DFT results

[GGA-PBEsol] TiTaRu6 [P4/mmm], neutral Ru-on-Ta antisite, 32-atom cell, from the pure elements: E_f = 0.82 eV
[SevenNet-0+D3(BJ) (machine-learned potential)] SrCu2B2O6 [I4/mcm, #140], point defect O(i)^{0}, 44-atom supercell, referenced to the pure elements (remark: not the ground state): E_f = 0.35 eV
[HSE] Hf2MnRh [P4/mmm], neutral Mn-on-Rh antisite, 32-atom cell, from the pure elements (remark: doubtful: it includes the strain energy of another functional's geometry): E_f = 3.51 eV
[HSE] Zr4InSiC2 [P-6m2], neutral Zr-on-In antisite, 32-atom cell, from the pure elements (remark: doubtful: it includes the strain energy of another functional's geometry): E_f = 1.56 eV
[HSE] KLuO2 [R-3m, #166], point defect Lu(K)^{0}, 28-atom supercell, referenced to the pure elements (remark: doubtful: it includes the strain energy of another functional's geometry): E_f = 2.65 eV
[GGA-PBEsol] In6N3PAs2 [Cm, #8], point defect V(In)^{0} (site 6 of 6), 36-atom supercell, referenced to the pure elements: E_f = 2.27 eV
[HSE] LiFeSiO4 [Pc], neutral O vacancy (site 2 of 4), 28-atom cell, from the pure elements: E_f = 5.19 eV
[GGA-PBEsol] BaAlBO3F2 [P6_3/m, #176], point defect V(B)^{0}, 48-atom supercell, referenced to the pure elements: E_f = 11.64 eV
[DFT-LDA] Ge4Si3 [I-4m2], neutral Si vacancy (site 1 of 3), 70-atom cell, Si-rich (remark: doubtful: it includes the strain energy of another functional's geometry): E_f = 3.17 eV
[GGA-PBEsol] Mn2FeGa [P4/mmm], neutral Mn-on-Fe antisite, 32-atom cell, from the pure elements: E_f = 0.31 eV
[r²SCAN] Y4ScSe7 [Cm, #8], point defect Sc(Y)^{0} (site 2 of 4), 36-atom supercell, referenced to the pure elements: E_f = 0.56 eV
[HSE] CrB2 [P6_3/mmc, #194], point defect V(Cr)^{0}, 48-atom supercell, Cr-rich conditions (remark: doubtful: it includes the strain energy of another functional's geometry): E_f = 2.69 eV
[GGA-PBEsol] Sr2NiCuSb2 [P-6m2, #187], point defect V(Sb)^{0} (next to 3 Cu), 24-atom supercell, referenced to the pure elements (remark: doubtful): E_f = 3.20 eV
[r2SCAN+rVV10] Ag7Al [Fm-3m, #225], point defect Al(i)^{0}, 32-atom supercell, Al-rich conditions: E_f = 1.97 eV
[HSE] SrPd4Bi2 [I4/mcm, #140], point defect Pd(Bi)^{0}, 28-atom supercell, referenced to the pure elements (remark: doubtful: it includes the strain energy of another functional's geometry): E_f = 1.13 eV
[N12] L10 CoNi [P4/mmm, #123], point defect V(Co)^{0}, 32-atom supercell, Co-rich conditions (remark: doubtful: it includes the strain energy of another functional's geometry): E_f = 1.69 eV
[r²SCAN] Ga4B2As5Sb [P3m1, #156], point defect V(As)^{0} (site 1 of 5), 36-atom supercell, referenced to the pure elements: E_f = 3.82 eV
[optB88-vdW] Sr2MgAg4Ga3 [P-4m2, #115], point defect Mg(Ag)^{0} (site 1 of 3), 30-atom supercell, referenced to the pure elements (remark: doubtful: it includes the strain energy of another functional's geometry): E_f = 0.02 eV
[r²SCAN] SnZr2MoS8 [C2/m, #12], point defect Sn(Zr)^{0}, 24-atom supercell, referenced to the pure elements: E_f = 3.95 eV
[DFT-LDA] Mg3Zn3S4Te2 [P3m1, #156], point defect V(Te)^{0} (next to 4 Mg), 36-atom supercell, referenced to the pure elements (remark: doubtful: it includes the strain energy of another functional's geometry): E_f = 2.51 eV
[PET-OMAD-S (machine-learned potential)] ordered Sn0.0625Ge0.9375 [Cm, #8], point defect Li(i)^{0}, 48-atom supercell, Sn-rich conditions: E_f = -0.21 eV
[r²SCAN] Ag11CuSn3Sb [Pmm2], neutral Sb-on-Sn antisite (next to 11 Ag and 1 Cu), 32-atom cell, from the pure elements: E_f = 0.09 eV
[WC] YAlSi2 [P-3m1], neutral Y vacancy, 32-atom cell, from the pure elements (remark: doubtful: it includes the strain energy of another functional's geometry): E_f = 3.46 eV
[BEEF-vdW] Pt4SSe7 [P3m1], neutral Se vacancy (site 4 of 7), 36-atom cell, from the pure elements (remark: doubtful: it includes the strain energy of another functional's geometry): E_f = 1.25 eV
[r²SCAN] Cu4In3AlO8 [P-3m1, #164], point defect V(In)^{0} (site 2 of 2), 48-atom supercell, referenced to the pure elements: E_f = 6.65 eV
[BEEF-vdW] TiTaMo2 [P4/mmm, #123], point defect Mo(Ta)^{0}, 32-atom supercell, referenced to the pure elements (remark: doubtful: it includes the strain energy of another functional's geometry): E_f = -0.10 eV
[PBEsol+D3] Cd2HgZn2S5 [Cm, #8], point defect V(Cd)^{0} (site 2 of 2), 30-atom supercell, referenced to the pure elements (remark: doubtful: it includes the strain energy of another functional's geometry): E_f = 4.14 eV
[DFT-LDA] In3Al5PAs7 [Pm, #6], point defect V(As)^{0} (site 2 of 7), 32-atom supercell, referenced to the pure elements (remark: doubtful: it includes the strain energy of another functional's geometry): E_f = 3.35 eV
[HSE] Zr2Cu2GeSiSb2 [P-4m2], neutral Cu-on-Zr antisite, 32-atom cell, from the pure elements (remark: doubtful: it includes the strain energy of another functional's geometry): E_f = 3.63 eV
[GGA-PBEsol] Nb4NiGa [P4/mcc, #124], point defect V(Nb)^{0}, 24-atom supercell, referenced to the pure elements: E_f = 3.40 eV
[HSE] PbCdSn2Se4 [P-1, #2], point defect Cu(i)^{0}, 32-atom supercell, referenced to the pure elements (remark: doubtful: it includes the strain energy of another functional's geometry): E_f = 1.17 eV
[GGA-PBEsol] Cd3Zn5Te8 [R3m], neutral Te vacancy (site 1 of 8), 48-atom cell, from the pure elements: E_f = 2.99 eV